Calculated properties

formula  space group  case  theory  remark  result
B2 TiFe(110) slab  -  12.4 Å film  r2SCAN  doubtful  density of states N(E) averaged over approximately E_F ± 0.2 eV 0.580 states/eV per atom
CaF2-type CoSi2(110) slab  -  7.5 Å film  PW91  -  density of states N(E) averaged over approximately E_F ± 0.2 eV 0.645 states/eV per atom
orthorhombic PdNiGe2(100) slab  Pmn2_1  5.2 Å film  PBEsol  -  density of states N(E) averaged over approximately E_F ± 0.2 eV 0.433 states/eV per atom
NbMoN2  P-6m2  (11-20) surface, 7.2 Å film  r2SCAN  -  density of states N(E) averaged over approximately E_F ± 0.2 eV 0.495 states/eV per atom
MgPb  -  (100) film, about 11 Å thick (on the ordered crystal's own axes), with In for the outermost Mg  PBEsol  -  density of states N(E) averaged over approximately E_F ± 0.2 eV 0.427 states/eV per atom
orthorhombic NiCu2  Immm  -  r2SCAN  -  density of states N(E) averaged over approximately E_F ± 0.2 eV 0.545 states/eV per atom; Fermi velocity averaged over the Fermi surface 4.870 10⁵ m/s
hexagonal TaAl(11-20) slab  P-6m2  8.8 Å film  r2SCAN  -  density of states N(E) averaged over approximately E_F ± 0.2 eV 0.607 states/eV per atom
PbSiGe2  R3m  (11-20) surface, 6.3 Å film  PBEsol+D3(BJ)  -  density of states N(E) averaged over approximately E_F ± 0.2 eV 0.548 states/eV per atom
W2Mo  Cmme  -  r2SCAN  -  density of states N(E) averaged over approximately E_F ± 0.2 eV 0.460 states/eV per atom
PdSe2  Pa-3  (001) surface, 9.2 Å film  LDA  -  density of states N(E) averaged over approximately E_F ± 0.2 eV 0.408 states/eV per atom
Pt2Al9  P21/c  (001) surface, 4.4 Å film  WC  -  density of states N(E) averaged over approximately E_F ± 0.2 eV 0.472 states/eV per atom
Zr2NbCN2  Imm2  (010) surface, 9.1 Å film  PBEsol  -  density of states N(E) averaged over approximately E_F ± 0.2 eV 0.388 states/eV per atom
MoGe  P6/mmm  (10-10) surface, 6.2 Å film  PBE  -  density of states N(E) averaged over approximately E_F ± 0.2 eV 0.771 states/eV per atom
tetragonal Ru2Al3  I4/mmm  -  LDA (VWN)+SOC  -  density of states N(E) averaged over approximately E_F ± 0.2 eV 0.278 states/eV per atom
Sb  -  (10-11) slab, about 11 Å thick  PBEsol  doubtful: a label or description may not fit the structure that was computed  density of states N(E) averaged over approximately E_F ± 0.2 eV 0.153 states/eV per atom
bcc Ta(111) slab  -  7.6 Å film  PBEsol  -  density of states N(E) averaged over approximately E_F ± 0.2 eV 1.189 states/eV per atom